Calculated properties

With CCSD(T)//ωB97X-D3(BJ), we obtain for the unimolecular gas-phase decomposition of B(CF3)Cl2 to BCl2 + CF3 (remark: not checked against measurements) a bond dissociation energy at 0 K of 4.31 eV.
With harmonic transition-state theory on RPBE//rev-vdW-DF2, we obtain for the reaction NH2* → NH* + H* on Pt(111) a log10 of the forward rate constant in s⁻¹ (200 °C) of 1.2, a log10 of the forward rate constant in s⁻¹ (300 °C) of 3.4, a log10 of the forward rate constant in s⁻¹ (400 °C) of 4.9 and a log10 of the backward rate constant in s⁻¹ (300 °C, per site at unit coverages) of 2.2.
With rev-vdW-DF2, we obtain for the reaction Ir(EtCp)(cod)(g) + 81/2 H2O2(g) → Ir(s) + 15 CO2(g) + 51 H2O(g) (cod: 1,5-cyclooctadiene) (remark: this method missed its lab check, putting depositions too far uphill) an electronic reaction energy of -124.98 eV, a reaction free energy with each gas at 1 bar (200 °C) of -141.98 eV, a reaction free energy with each gas at 1 bar (300 °C) of -145.33 eV and a reaction free energy with each gas at 1 bar (400 °C) of -148.60 eV.
With ωB97M-V//ωB97X-D3(BJ), we obtain for dissociative attachment of a free electron to an isolated RhH molecule to form Rh⁻ and H (remark: not checked against measurements; an atom's spin-orbit lowering may be too small) a thermochemical threshold energy at 0 K of 1.98 eV.
Calculations on a V atom in place of W in an isolated WS2 monolayer (2H polytype) with both in-plane lattice constants expanded by 2% with HSE06 hybrid DFT (remark: such values missed their lab check) yield a transition level above valence band (0/-1) of 0.76 eV, a transition level below conduction band (0/-1) of 1.12 eV and a transition level relative to the vacuum level (0/-1) of -5.27 eV.
Calculations on W (tungsten) (Im-3m) (under (112)[-1-11] shear, all other stress components relaxed) with r2SCAN meta-GGA yield a strain normal to the plane (at 19.2% shear strain) of 1.8 % and a strain normal to the plane (at 21% shear strain) of 2.0 %.
Calculations on the perovskite phase of PbTiO3 (relaxed to zero stress, P4mm symmetry) with r2SCAN+rVV10 (remark: not checked against measurements; functionals give different forms of the perovskite cell) yield a mean bond length of Pb of 2.623 Å, a shortest bond of Pb of 2.507 Å, an effective coordination number of Pb of 7.9, a largest displacement of Pb from its ideal site of 0.51 Å, a mean bond length of Ti of 1.910 Å and a shortest bond of Ti of 1.763 Å.
With rev-vdW-DF2, we obtain for the band of the Si-H stretch of SiH bonded to three Si (one mode per cell) at the reacting site after the step SiH2Cl2(g) → SiHCl2* + H* (at two bonded surface atoms (bare Ge and bare Ge)) on otherwise H-covered Si(110) (1.3 nm² cell) (remark: not checked against measurements; the product may have lower forms) an infrared intensity (per cell, field normal to the surface) of 6.5 km/mol.
With HSE06 on r2SCAN geometries, we obtain for a Ga atom (bonded to 4 O; 3.62 Å from the defect) at an O vacancy holding two H (charge 0; as two H on metals; the missing O was bonded to 2 In and 1 Ga; nearest metals Ga at 1.8 Å, In at 2.3 Å, Zn at 2.8 Å, In at 2.9 Å and Zn at 3.5 Å) in amorphous InGaZnO4 (cooled at 270 K/ps) (remark: such values missed their lab check; a learned potential made the glass; includes a lasting rearrangement of the glass; the sign means little, as η is near 1) a quadrupole coupling C_Q of ⁷¹Ga of 8.9 MHz.
Calculations on substitutional antimony on the aluminum site (Sb_Al) in sapphire (aluminum oxide) (spin magnetic moments of 1 and 0 μB in charge states +1 and 0, respectively) with HSE06 hybrid DFT (remark: one charge is never the lowest (negative U); such energies were too low in their lab check) yield a vertical emission energy if radiative (electron capture at charge +1) of 2.49 eV, a vertical photoionization energy (electron release from charge 0) of 5.49 eV, a vertical emission energy if radiative (hole capture at charge 0) of 2.62 eV and a vertical photoionization energy (hole release from charge +1) of 5.62 eV.
With DD-r2SCAN, we obtain for a pair made of substitutional phosphorus on the silicon site and substitutional oxygen on the carbon site (P_Si–O_C) in 4H-silicon carbide (most favourable atomic arrangement for each defect charge) (remark: the pair may not be bound; not checked against measurements) a relaxation volume (charge +3, Fermi level at the valence band top) of -1.4 Å³, a relaxation volume (charge +3, Fermi level at the conduction band bottom) of 0.0 Å³, a slope of the formation energy with tensile biaxial strain in the (001) plane (charge +3, Fermi level at the valence band top) of -113 meV/%, a slope of the formation energy with tensile strain under uniaxial stress along [100] (charge +3, Fermi level at the valence band top, minimum over orientations) of -78 meV/% and a slope of the formation energy with tensile strain under uniaxial stress along [100] (charge +3, Fermi level at the valence band top, maximum over orientations) of 20 meV/%.
With r2SCAN+rVV10//rev-vdW-DF2, we obtain for the elementary step SiFCH3* + * → CH3* + SiF* on Si-terminated TiSi2(111) in the C54 phase (remark: not checked against measurements) a reaction energy (each species adsorbed separately) of 0.57 eV.
Calculations on Al(CH3)ClF adsorbed on the (110) facet of Al3Ta with Al as the terminating layer with detailed balance with unit sticking on RPBE//rev-vdW-DF2 (remark: the same calculation in rev-vdW-DF2 missed its lab check on binding energies) yield a log10 of the desorption rate constant in s⁻¹ (200 °C) of 4.5, a log10 of the desorption rate constant in s⁻¹ (300 °C) of 6.7 and a log10 of the desorption rate constant in s⁻¹ (400 °C) of 8.2.
Calculations on the reaction CCHCHCHCHC* + O* → CCHCHCCHC* + OH* on Ru(10-11) with optB88-vdW//rev-vdW-DF2 (remark: the same calculation in rev-vdW-DF2 missed its lab check) yield an activation barrier from the separately adsorbed reactants of 1.42 eV.
Calculations on B substituting for Si at the B20 CoSi(001)/O-terminated α-quartz SiO2(0001) coincidence interface (1 solute per 1.54 nm², 8:7 surface unit cell match, twist angle 0°, SiO2 strain 2.9% and 1.8%) with RPBE (remark: the same calculation in r2SCAN missed its lab check; an idealized interface, with no sites tried inside the SiO2; the partner has distorted; the host has moments that may be an artifact; the interface was relaxed in a higher electronic state; the conductor would break within itself first; the fracture surfaces are metastable; the bare oxygen-rich face may have a lower form) yield a Rice-Wang change in the work of separation per solute atom (negative if embrittling) (solute on the CoSi fracture surface) of -0.43 eV.
With ωB97M(2)//PBE0-D3(BJ), we obtain for the gas-phase reaction N2 → 2 N (remark: not checked against measurements) a reaction enthalpy at 298 K of 934.4 kJ/mol.
With r2SCAN meta-GGA, we obtain for interstitial Ta in monoclinic HfO2 (P21/c) (net spin 1 μB at charge -2 and 0 μB at charge -3) (remark: one charge is never the lowest (negative U); one charge would lose its carrier to a band) a mass-weighted displacement ΔQ between the charge states (-2/-3) of 5.63 amu^½ Å and a largest displacement of an atom between the charge states (-2/-3) of 0.33 Å.
With BEEF-vdW on rescaled rev-vdW-DF2 geometries, we obtain for one gallium atom substituting for nickel in the uppermost plane of the nickel-terminated (100) face of delta-Ni2Si (c > a > b cell setting) (remark: the same calculation in rev-vdW-DF2 missed its lab check on pure metals) a segregation energy (from the like site 4.4 Å deep, negative if this site is favored) of -1.71 eV.
Calculations on gaseous RuEt(CO)⁺ (singlet, rearranged, cation of: carbonyl(ethyl)ruthenium) with ωB97X-D3(BJ) (remark: a ground state's spin is unsure) yield a zero-point energy of 1.971 eV.
Calculations on Ag cluster with 2 atoms on Ti(0001) (most stable cluster geometry obtained, surface reaction not included) with DFT (PBEsol) (remark: the same calculation in r2SCAN+rVV10 missed its lab check; the program warned about an electronic state; the slab's magnetism may be an artefact) yield a binding energy per atom against isolated adatoms (positive if bound) of 0.04 eV, an energy to detach one atom as an isolated adatom of 0.09 eV, an energy per atom relative to the bulk metal of -0.24 eV and a binding energy per atom against free atoms (positive if bound) of 3.33 eV.
With scalar-relativistic ωB97M-V, we obtain for a neutral Y atom interacting with a neutral Re atom in vacuum (lowest electronic state found, head-on collision, vs. center-of-mass energy) (remark: not checked against measurements) a distance of closest approach (at 300 eV) of 0.940 Å, a distance of closest approach (at 1000 eV) of 0.703 Å and a distance of closest approach (at 3000 eV) of 0.517 Å.
With HSE06 hybrid DFT, we obtain for polar o-ZrO2 co-doped on the cation sublattice with Y (12.5%) and W (6.25%) (zero pressure, one Zr26Y4W2O64 SQS) (remark: not checked against measurements) a lattice constant a of 5.308 Å, a lattice constant b of 5.088 Å and a lattice constant c of 5.111 Å.
Calculations on a C atom (bonded to 3 H and Si, and to Mo of the surface; one of 2 alike) of intact adsorbed SiMe3(NHSiMe3) on clean Mo(110) (coverage = 0.89/nm2) with PBEsol ΔSCF on r2SCAN+rVV10 geometries (remark: not checked against measurements) yield a core-level C 1s binding-energy shift (relative to C bonded to 3 H and Si in gaseous SiMe3(NHSiMe3), after adding the adsorbate-free surface's work function) of -0.88 eV.
With r2SCAN+rVV10, we obtain for the reaction [CHO2]* + MoO2Cl2 → Cl* + [CHO2]MoO2Cl at a full inhibitor layer of HCOOH (bound by HCOOH + NH2* → CHO2* + NH3; 4.3 per nm²) on a-Si3N4 with 4.3 NH2/nm² and 4.3 NH/nm² (lateral cell area: 1.16 nm²) (remark: not checked against measurements; from a constrained structure, not a true saddle; its edge-sharing tetrahedra may be unusually reactive; one patch of a glass that a learned potential made; the slab has a lower form) a transition-state energy (relative to the separated reactants) of -0.52 eV and an activation barrier (from the adsorbed state) of 0.47 eV.